Calculated properties

indium arsenide (InAs) in F-43m, #216, coherent twin boundary with (111) as the twin plane, rotational twin, n-type, carrier concentration 10×10^20 cm^-3 | LDA on r²SCAN geometries (remark: not checked against measurements) | fault energy per unit area: 25.1 mJ/m²
carbon (C) in Fd-3m, #227, (111) intrinsic stacking fault | HSE06 on r²SCAN geometries | fault energy per unit area: 315 mJ/m²
zirconium (Zr) in P63/mmc, #194, intrinsic I_2 fault on the (0001) plane | r2SCAN (remark: not checked against measurements) | fault energy per unit area: 286 mJ/m² | unrelaxed fault energy: 287 mJ/m²
boron nitride (BN) in F-43m, #216, (110) APB with an in-plane rigid-body translation, translated along the interface relative to the ideal geometry | PBEsol on r²SCAN geometries (remark: not checked against measurements) | fault energy per unit area: 2970 mJ/m²
InP in F-43m, coherent twin boundary on (111), a rotation twin, with 2×10²⁰ free electrons per cm³ | LDA on r²SCAN geometries (remark: not checked against measurements) | fault energy per unit area: 11.3 mJ/m²
Ir3Ta in Pm-3m, #221, intrinsic superlattice stacking fault (S-ISF) on (111), rigid-body shift (1/3)[-1-12] | r2SCAN (remark: this method missed its lab check) | fault energy per unit area: 26.6 mJ/m²
zinc telluride (ZnTe) in F-43m, #216, coherent twin boundary with (111) as the twin plane, rotational twin, p-type, carrier concentration 2×10^20 cm^-3 | LDA on r²SCAN geometries (remark: not checked against measurements) | fault energy per unit area: 11.4 mJ/m²
SiC in F-43m, antiphase boundary on (112), after sliding sideways from the ideal structure, mean of two inequivalent boundaries | HSE06 on r²SCAN geometries (remark: not checked against measurements; the two boundaries charge each other, so it depends on their spacing) | fault energy per unit area: 2731 mJ/m²
AlSb in F-43m, coherent twin boundary on (111), a rotation twin, under 2% compressive biaxial strain in the plane | LDA on r²SCAN geometries (remark: not checked against measurements) | fault energy per unit area: 4.2 mJ/m²
titanium (Ti) in P63/mmc, #194, (0001) I1 intrinsic stacking fault, ε_xx = ε_yy = −2%, with x and y in the plane | LDA on r²SCAN geometries (remark: not checked against measurements) | fault energy per unit area: 193 mJ/m²
Ru in Fm-3m, intrinsic stacking fault on (111), under 3% tensile strain along the plane's normal, counting the work against that constant stress | LDA on r²SCAN geometries (remark: not checked against measurements) | fault energy per unit area: -429 mJ/m²
aluminum arsenide (AlAs) in F-43m, #216, coherent twin boundary with (111) as the twin plane, rotational twin, 2% biaxial compressive strain in-plane | LDA on r²SCAN geometries (remark: not checked against measurements) | fault energy per unit area: 2.3 mJ/m²